Computed values

r²SCAN+rVV10 predicts that Ge2O6Si in C2 has a ΔEf of -2.2 eV/atom.

HSE06 predicts that lithium potassium tungstate in P63 has a calculated minimum direct energy gap of 6.20 eV, a ρ_calc of 3.85 g cm⁻³ and an E_hull (compound itself excluded from the hull) of 12 meV atom⁻¹.